First-principles data

## In$_{2}$Pt, (111)-cut slab, ~15 Å thick, outermost In replaced by Ga
PBEsol results
density of states N(E) averaged over approximately E$_{F}$ ± 0.2 eV: 0.433 states/eV per atom